Computed values

Fr9Bi2Sb in Immm by HSE06 hybrid DFT → calculated band gap 0.2 eV
KBaP in F-43m, -1.2% biaxial strain in the (110) plane by GGA-PBEsol (remark: doubtful) → directionally averaged hole effective mass (harmonic mean) 1.183 mₑ
UPd4Al in F-43m by GGA-PBEsol (remark: without LO-TO splitting) → highest phonon wavenumber at q = 0 (without LO–TO splitting) 330 cm-1
In2PSb in P3m1 by GGA-PBEsol → Voigt–Reuss–Hill shear modulus 22.84 GPa, VRH-averaged elastic modulus E 59.66 GPa, C11 82.43 GPa, C12 39.38 GPa, C13 28.86 GPa, C33 102.8 GPa
Au7Pt in I4/mmm by EAM (force field) → bulk modulus B 169 GPa
K2FeSe2 in Ibam by GGA-PBEsol → net spin moment 0.8 Bohr magnetons per atom
VNi2S6 in C2/m by rVV10 → mean atomic volume 18 Å³/atom
BaOsF6 in R-3m, at 10 GPa by HSE06 hybrid DFT → calculated band gap 2.1 eV
BaFeSO6 in P312 by rSCAN (remark: doubtful) → electron effective mass 3.40 mₑ
HfGe2SiO8 in Immm by GGA-PBEsol → calculated min. direct gap 2.215 eV
ZnHfO3 in R-3 by r2SCAN meta-GGA → enthalpy of formation -2.9 eV atom⁻¹
Sc6AgTeSe in P-62m by MACE-MPA-0 (machine-learned potential) → lowest optical phonon frequency at Γ (imaginary shown as negative) -25.19 cm-1